InP, substitutional K impurity at the In site (KIn), chemical potentials referenced to the elemental phases
functional: r2SCAN+rVV10 with HSE06 band edges + a polaron self-interaction correction
remark: not checked against measurements
formation energy with Fermi level in mid gap: 2.92 eV
most stable charge with Fermi level in mid gap: -1 e

MgO, substitutional Na impurity at the Mg site (NaMg), chemical potentials referenced to the elemental phases
functional: rev-vdW-DF2 with HSE06 band edges
remark: not checked against measurements
formation energy with Fermi level in mid gap: 2.75 eV
most stable charge with Fermi level in mid gap: -1 e

GaAl7N8 (space group Cm), Sn on Al's site, an ordered alloy, on the 4b site with 4 N neighbours at a mean 1.89 Å, with the pure elements as reservoirs
functional: rev-vdW-DF2 with HSE06 band edges
remark: not checked against measurements
formation energy with Fermi level in mid gap: 4.15 eV
most stable charge with Fermi level in mid gap: 1 e

cubic Y2O3, substitutional Ag impurity at the Y site (AgY), site 8a, first shell 6 × O at 2.28 Å on average, μ_i = μ_i(elemental)
functional: rev-vdW-DF2 with HSE06 band edges
remark: not checked against measurements
formation energy with Fermi level in mid gap: 9.08 eV
most stable charge with Fermi level in mid gap: -2 e